DFT results

hybrid DFT (HSE06) gives N<sub>O</sub>–Sr<sub>La</sub> in hexagonal La<sub>2</sub>O<sub>3</sub> (charge +3, spin 1/2, on the O site with 4 La at a mean 2.39 Å, about C1 symmetry, nucleus: La with 6 O at 2.36 to 2.60 Å and 1 N at 2.68 Å, 2.68 Å from the atom with the most spin, mean of 2 alike) (remark: the isotropic part lacks core polarization) a ¹³⁹La A-tensor principal component (smallest in magnitude) of -8.87 MHz, a middle eigenvalue of the ¹³⁹La hyperfine interaction tensor (ordered by absolute value) of -12.2 MHz and a ¹³⁹La A-tensor principal component (largest in magnitude) of -12.9 MHz.